amorphous In-Zn oxide (In:Zn = 2:1), In atom (with a share of the trapped electrons; neighbours O at 2.08, 2.13 and 2.13 Å; nearest metal In at 2.71 Å; 3.49 Å from the defect) at interstitial H (charge -1; as a hydroxyl; nearest metals Zn at 2.2 Å, In at 2.6 Å, Zn at 2.9 Å, In at 3.1 Å and In at 3.1 Å) by r2SCAN ΔSCF (remark: not checked against measurements; a learned potential made the glass; the structure isn't a minimum in HSE06; it may ionize in a larger cell; metals trap two of the electrons, and in HSE06 such forms are almost never as stable as charge +1; includes a lasting rearrangement of the glass; without the cell's charged background, about 0.2 eV higher per unit of positive charge) → core-level In 3d binding-energy shift (relative to its element's mean in the defect-free film) -0.01 eV
gas-phase dissociative electron attachment e⁻ + RuEt(CO)2 → Ru(CO)2⁻ + C2H5 by r2SCAN-D4//ωB97X-D3(BJ) (remark: not checked against measurements) → thermochemical threshold energy at 0 K 0.95 eV
single-crystal tantalum with (110) surface orientation by r2SCAN+rVV10 → work function 4.99 eV
gas-phase dissociative ionization e⁻ + CH2OMe → CH3OCH⁺ + H + 2 e⁻, parent molecule: methoxymethyl radical by PBE0-D3(BJ)//ωB97X-D3(BJ) (remark: not checked against measurements) → thermochemical threshold energy at 0 K 11.67 eV
the reaction Ru(EtCp)(dmpd)* → Ru(CH3C(CH)CHC(CH2)CH3)(EtCp)* + H* on Ru(0001) precovered with 7.5 NH per nm², 1.59 nm² cell, dmpd: 2,4-dimethylpentadienyl by harmonic transition-state theory on rev-vdW-DF2 (remark: this method missed its lab check on clean surfaces' barriers; any barrier to entering the layer is left out; may be too fast, as any rise to the separated fragments isn't counted) → log10 of the reaction probability per collision from the gas (300 °C, if the layer doesn't block it) -2.1
(0001) graphite surface, one impact of a neutral 48 eV Ar atom, incident along the normal, on a line that passes 0.70 Å from C at the top and 0.72 Å from C at the top, slab at 0 K by PBEsol molecular dynamics (remark: not checked against measurements; one trajectory, not a mean) → kinetic energy of the reflected Ar 8.13 eV, share of its energy that the reflected Ar keeps 16.9 %
P + Sb system (two neutral atoms in free space), lowest-energy electronic solution found, classical scattering integral over the repulsive part of the pair potential, energy as ECM by scalar-relativistic PBE0 (remark: not checked against measurements) → momentum-transfer cross section (at 100 eV) 4.17 Å², momentum-transfer cross section (at 300 eV) 2.48 Å², momentum-transfer cross section (at 1000 eV) 1.29 Å²
4-atom Pt cluster on the W(110) surface, most stable flat-lying geometry by r2SCAN+rVV10 → shortest Pt-Pt distance within the cluster 2.70 Å, shortest distance to a surface W atom 2.52 Å, net Bader charge on the cluster -2.96 e, net Hirshfeld spin moment on the cluster 0.0 μB, adhesion energy against the free cluster frozen in this shape (positive if bound) 21.46 eV
amorphous Al₂O₃ surface bearing 7.2 OH groups per nm², reaction Mo(CO)6 → Mo(CO)5* + CO at a full inhibitor layer of butylamine (bound by BuNH2 + OH* → C4H10N* + H2O; 3.6 per nm²), less one molecule per cell,, 1.11 nm² periodic slab model by ωB97M-V//r2SCAN+rVV10 (remark: not checked against measurements; one patch of a glass that a learned potential made; the separated products may be too high; the slab has a lower form) → reaction energy (from the separated reactants to the separated products) 0.57 eV
Ge(110) with H termination away from the reaction site, reaction SiH2Cl2(g) → SiHCl2* + H* (dissociative adsorption) at two bonded surface atoms (bare Ge and bare Ge), 1.36 nm² simulation cell by r2SCAN+rVV10 → zero-point correction to the activation barrier (from the adsorbed state) -0.04 eV, zero-point correction to the transition-state energy (relative to the separated reactants) -0.04 eV, zero-point correction to the adsorption energy before reaction 0.00 eV, zero-point correction to the reaction energy (from the separated reactants to the product) 0.02 eV
Cl on O's site in amorphous InGaZnO4 of low density (4.75 g/cm³), at an O site originally bonded to Zn at 2.06 Å, In at 2.07 Å, In at 2.09 Å, Fermi level at the conduction band minimum, against ½Cl2 and ½O2 by HSE06 (relaxed in HSE06) (remark: a learned potential made the glass; not checked against measurements; one site in one model; the ion has left its site, so it's more like an interstitial near a neutral vacancy) → formation energy (charge -1) 0.78 eV
extra Co atom in FSG dielectric (SiOF) (7% F), q = +1, EF = Eg/2 above the VBM, average of the lowest-energy sites of all cells by r2SCAN (remark: not checked against measurements; the glass is a bond-switching model) → solution energy (against bulk Co) 2.61 eV, solution energy (against a free Co atom) -2.02 eV
loss of one H atom from adsorbed CNH to the surface, forming CN* and H*, on Si-terminated WSi₂(112) in the tetragonal phase by optB88-vdW//rev-vdW-DF2 (remark: the same calculation in rev-vdW-DF2 missed its lab check; the surface itself rearranges) → activation barrier from the adsorbed reactant 1.06 eV
N vacancy in a stack of amorphous HfO₂ sandwiched between TiN(111) electrodes, with an excess of 5.2 O per nm², in the electrode, 1.1 Å from interface 1, coordinated by 6 Ti, 8.6×10¹³ cm⁻² by LAK (remark: one site in one model; includes a wider rearrangement of the stack; not checked against measurements) → formation energy at the electrode's Fermi level (against N2 molecules) 3.12 eV
freestanding (112)-oriented tetragonal ZrO₂ (P42/nmc) thin film with a thickness of 8 cation layers, Miller indices referred to a 3.6 × 3.6 × 5.2 Å cell, 4 H₂O adsorbed per 37 Å² surface cell on each side by r2SCAN on r2SCAN+rVV10 geometries (remark: not checked against measurements; it may have no barrier to the lower form; sensitive to the arrangement of H; only metastable) → magnitude of the difference between its faces' vacuum levels 0.01 eV
bare Co(0001), C atom (in C6H6N; bonded to H and 2 C, and to Co of the surface; one of 2 alike) of the adsorbed product of the step aniline → NHPh* + H* (aniline dissociates at a bond to H), coverage 1.19 per nm² by r2SCAN on r2SCAN+rVV10 geometries (remark: the product may have lower forms) → Bader charge of C (ground state) -0.10 e, Bader charge of C (with the core hole, counting its charge) -1.28 e, adsorbate's gain of Bader electrons with the core hole (which overstates the charge transfer) 0.88
rock salt ZnO with Mg on 50% of the cation sites, stress-free, one quasi-random Zn24Mg24O48 cell by r2SCAN (remark: the same calculation in HSE06 missed its lab check) → theoretical band gap (counting any defect levels) 2.76 eV
LiF(100), ligand transfer F* + Al(CH3)3 → CH3* + AlF(CH3)2, which hands CH3 to a top Li atom (originally bonded to 5 F), 1.18 nm² cell by HSE06-D3(BJ)//r2SCAN+rVV10 (remark: r2SCAN+rVV10 missed its lab check on barriers; a lower path may exist; no saddle was found; the ligand ends on another atom) → activation barrier (from the adsorbed state) 2.83 eV
Si-terminated TaSi₂(101̄2) with an adlayer of Cl atoms, periodic surface cell of 1.53 square nanometres by RPBE//rev-vdW-DF2 (remark: not checked against measurements; the surface itself rearranges; at best metastable in rev-vdW-DF2; may be far too high, as forms that rebuild the surface were set aside) → mean formation energy per adsorbate (12.4 per nm², against Cl2(g)) -1.09 eV
ionization equilibrium C₂H₄O₂S ⇌ H⁺ + C₂H₃O₂S⁻ (aqueous), ligand, in any protonation state: thioglycolate by ωB97M-V/C-PCM//B3LYP-D4 with no outer waters and a literature proton hydration energy (remark: the same calculation in ωB97M-V/SMD missed its lab check) → pKa at 25 °C 6.9
m-phase HfO₂ (space group P21/c) with 12.5% Si on the cation sublattice in a clustered, adjacent-site configuration, Hf₂₈Si₄O₆₄ supercell, zero stress by r2SCAN+rVV10 (remark: the monoclinic phase is strongly distorted) → mean Bader charge of Si 3.31 e, mean Bader charge of Hf 2.73 e, mean Bader charge of O -1.40 e
gas-phase reaction B(NMe2)2(OH) → B(NMe2)2 + OH by a collision-limit estimate on PBE0-D3(BJ) (remark: not checked against measurements) → log10 of an upper bound on the high-pressure rate constant in s⁻¹ (200 °C) -44.2, log10 of an upper bound on the high-pressure rate constant in s⁻¹ (300 °C) -33.3, log10 of an upper bound on the high-pressure rate constant in s⁻¹ (400 °C) -25.6
VCl2 [C2/m] by r2SCAN+rVV10//rev-vdW-DF2 (remark: open d shells are described poorly without a U; only collinear orders in a small cell were searched) → net magnetic moment per formula unit 0.00 μB, largest atomic moment 2.58 μB
second intermediate in the aqueous cleavage of the Si-O bond of Si(OH)2-O in the ring Si(OH)2O(SiH2O) (a cluster model of strained SiO2) by water, 3 further explicit waters, in pure water, associative path; at this point: adduct by B3LYP-D4/C-PCM → Si-O distance (bond to the leaving group) 1.865 Å